First-principles data

Compound & Space group & System & Theory & Remark & Ballistic conductance (Fermi level shifted by -0.2 eV) [G₀] & Ballistic conductance (Fermi level shifted by -0.1 eV) [G₀] & Ballistic conductance (Fermi level shifted by +0.1 eV) [G₀] & Ballistic conductance (Fermi level shifted by +0.2 eV) [G₀] \\
\hline
Al₃Ti (titanium trialuminide) & I4/mmm & isolated [100] nanowire with a diameter of 1.58 nm, made, D0₂₂ phase, 48 atoms per 1D cell, Al₃₆Ti₁₂, 300 K, j ∥ wire axis & RPBE on rescaled r²SCAN geometries & not checked against measurements; functionals differ widely on its moments & 8.97 & 9.41 & 9.26 & 9.00 \\
TaSi₂ (tantalum disilicide) & P6₂22 & isolated [101̄0] nanowire with a diameter of 0.97 nm, made, longitudinal transport at 300 K, one 42-atom Ta₁₄Si₂₈ unit per period & PBEsol + non-self-consistent spin-orbit coupling on rescaled r²SCAN geometries & not checked against measurements; partly reconstructed from the ideal cut & 1.90 & 2.45 & 2.68 & 2.44 \\
Ni2Al3 & P-3m1 & free-standing 1.06 nm diameter [0001] nanowire, 32 atoms per repeat, as Al19Ni13, 300 K, current along the wire & PBEsol on rescaled r²SCAN geometries & not checked against measurements & 7.96 & 7.20 & 7.79 & 5.89 \\
PdSi (palladium monosilicide) & Pnma & isolated [010] nanowire with a diameter of 0.87 nm, made, longitudinal transport at 300 K, one 14-atom Pd₇Si₇ unit per period & r2SCAN meta-GGA & not checked against measurements & 4.02 & 2.58 & 4.80 & 4.57 \\